product complex of the gas-phase ligand exchange Zr(N(CH3)2)4 + Al(CH3)3 → Zr(N(CH3)2)3(CH3) + Al(N(CH3)2)(CH3)2, calculated as a singlet by ωB97X-D3(BJ) → scissile Zr–N bond distance 2.41 Å, MBO(Zr–N) for the bond broken during the reaction 0.35, scissile Al–C bond distance 4.14 Å, MBO(Al–C) for the bond broken during the reaction 0.00, Zr-C bond distance (bond that forms during the reaction) 2.25 Å, Zr–C Mayer BO (bond made in the reaction) 1.14
the product complex of the gas-phase reaction Zr(N(CH3)2)4 + C6H5OH → Zr(OC6H5)(N(CH3)2)3 + HN(CH3)2, singlet; second reactant: a molecular model of a phenolic hydroxyl; surface modeled: an oxidised carbon mask, or a resist by ωB97X-D3(BJ) → scissile Zr–N bond distance 2.51 Å, MBO(Zr–N) for the bond broken during the reaction 0.27, scissile H–O bond distance 2.80 Å, MBO(H–O) for the bond broken during the reaction 0.00, Zr-O bond distance (bond that forms during the reaction) 2.02 Å, Zr–O Mayer BO (bond made in the reaction) 0.75